Computed values

According to r²SCAN+rVV10, CAs2O5 (P213) has a density of 3.34 g/cm³, an energy above competing phases of 75 meV/atom and a cohesive energy of 4.77 eV/atom.
At the DFT-r2SCAN level, K2SrTa2O7 (I4/mmm) shows a density of 6.16 g/cm³, an energy above competing phases of -44 meV/atom and a cohesive energy of 6.28 eV/atom.
According to r²SCAN+rVV10, RbNbCl6 (F-43m) has a density of 2.70 g/cm³, an energy above competing phases of 26 meV/atom and a cohesive energy of 3.73 eV/atom.
According to r²SCAN+rVV10, NaLiI3 (C2/m) has a density of 4.10 g/cm³, an energy above competing phases of 27 meV/atom and a cohesive energy of 2.53 eV/atom.
According to DFT-r2SCAN, YPt2 (Fd-3m) has a density of 14.23 g/cm³, an energy above competing phases of 45 meV/atom, a cohesive energy of 6.33 eV/atom and a states at Fermi level of 0.45 per eV per atom.
According to DFT-r2SCAN, Nb2PN (P63/mmc) has a density of 7.11 g/cm³, an energy above competing phases of 234 meV/atom, a cohesive energy of 6.25 eV/atom and a states at Fermi level of 0.52 per eV per atom.
At the DFT-PBEsol level, Hf2Zr2CN3 (R-3m) shows a density of 10.39 g/cm³ and a states at Fermi level of 0.29 per eV per atom.
At the DFT-r2SCAN level, KPb2 (Fd-3m) shows a density of 7.11 g/cm³, an energy above competing phases of 30 meV/atom, a cohesive energy of 2.42 eV/atom and a states at Fermi level of 0.48 per eV per atom.
At the DFT-r2SCAN level, SrCaIBr3 (P21) shows a density of 4.04 g/cm³, an energy above competing phases of 29 meV/atom and a cohesive energy of 3.75 eV/atom.
According to DFT-r2SCAN, antifluorite dipotassium selenide has a density of 2.30 g/cm³, an energy above competing phases of -191 meV/atom and a cohesive energy of 2.71 eV/atom. In experiments on it, the density is 2.29 g/cm³ and the cohesive energy is 2.7 eV per atom (heats of formation).
According to r²SCAN+rVV10, HfSeS (P3m1) has a density of 6.74 g/cm³, an energy above competing phases of 2 meV/atom and a cohesive energy of 5.83 eV/atom.
According to DFT-r2SCAN, Ta3GaB4 (P-6m2) has a density of 12.25 g/cm³, an energy above competing phases of 57 meV/atom, a cohesive energy of 7.10 eV/atom and a states at Fermi level of 0.29 per eV per atom.
According to DFT-r2SCAN, Pd6In2B (Fm-3m) has a density of 10.71 g/cm³, an energy above competing phases of -60 meV/atom, a cohesive energy of 4.48 eV/atom and a states at Fermi level of 0.38 per eV per atom.
At the r²SCAN+rVV10 level, SnO2 (C2/m) (no spin) shows a density of 5.99 g/cm³ and a cohesive energy of 4.82 eV/atom. In experiments on SnO2 (P42/mnm), the density is 6.95 g/cm³ (298 K) and the cohesive energy is 330 kcal/mol (atomization energy per formula unit).
According to rev-vdW-DF2, ZrPI (R-3m) has a density of 4.99 g/cm³ and an energy above competing phases of 242 meV/atom.
According to DFT-r2SCAN, KMoO2(AsO4) (Fddd) has a density of 3.54 g/cm³, an energy above competing phases of 17 meV/atom and a cohesive energy of 4.77 eV/atom.